Calculated properties

crystal  case  functional  result
Al(CH3) adsorbed on Al/Rh-terminated RhAl(110) precovered with 4.0 Cl per nm²  1.01 nm² cell  rev-vdW-DF2  minimum adsorbate–surface Al–Rh distance 2.55 Å; minimum Al-Al bond length between adsorbate and surface 2.85 Å; adsorbate Al–C bond length 1.96 Å; adsorbate C–H bond length 1.10 Å
AlF_ads on rhodium (100)  -  rev-vdW-DF2  minimum adsorbate–surface Al–Rh distance 2.55 Å; adsorbate Al–F bond length 1.66 Å